DFT results

Calculations on Ti$_5$Se$_4$(110) on Ta$_2$Se(001) with r2SCAN+rVV10 yield a work of separation of 0.669 J/m², a shortest distance across of 2.70 Å and a contact potential of -0.217 eV.

With r2SCAN+rVV10 with HSE06 band edges, we obtain for MgPd(110)/SrSiO$_3$(100), lattice match 3 (remark: this method failed a lab check: a barrier's change between two metals on one substrate) an electron barrier of 2.14 eV and a hole barrier of 4.32 eV.

Calculations on a film of Se(10$\bar{1}$0) on CuAlS$_2$(101) with r2SCAN+rVV10 with HSE06 band edges yield a valence offset (film less substrate) of 0.510 eV and a conduction offset (film less substrate) of -1.05 eV.

With r2SCAN+rVV10 with HSE06 band edges, we obtain for a film of Li$_2$S(110) on ScAl$_3$N$_4$(010) [wurtzite (11-20)] a valence offset (film less substrate) of -0.101 eV and a conduction offset (film less substrate) of -0.816 eV.

With r2SCAN+rVV10, we obtain for VN(100) on PbClF(001) (remark: this method failed a lab check: work of separation) a work of separation of 0.541 J/m².

Calculations on Pmmn Ag3Sn(100) on Fm-3m K2S(111) with r2SCAN+rVV10 yield a shortest distance across of 2.66 Å and an interface dipole of 2.27 eV.

With r2SCAN+rVV10, we obtain for NbIr(100) on Ag$_4$SiO$_4$(101) (remark: this method failed a lab check: work of separation) a work of separation of 4.18 J/m².

Calculations on P63/mmc Sr(0001) on P63/mmc SrAgP(0001) with r2SCAN+rVV10 with HSE06 band edges (remark: this method failed a lab check: a barrier's change between two metals on one substrate) yield an electron barrier of 0.568 eV and a hole barrier of 0.374 eV.

With r2SCAN+rVV10, we obtain for Ba$_2$CaWO$_6$(112) on Cu$_2$O(110), lattice match 2 a work of separation of 1.17 J/m², a shortest distance across of 1.80 Å and an interface dipole of -1.07 eV.

Calculations on tetragonal YPm$_2$Si$_2$ [P4/mbm, tetragonal] (compare: mixture) with GGA-PBEsol (remark: 4f moments left out) yield a largest moment on an atom in PBEsol of 0.00 μB.

Calculations on V(111) on WS$_2$(0001) with r2SCAN+rVV10 yield a shortest distance across of 2.25 Å and an interface dipole of -0.759 eV.

Calculations on a film of DyNiSb(110) on CuGaS$_2$(110) with r2SCAN+rVV10 with HSE06 band edges (remark: 4f levels left out) yield a valence offset (film less substrate) of 0.896 eV and a conduction offset (film less substrate) of -0.856 eV.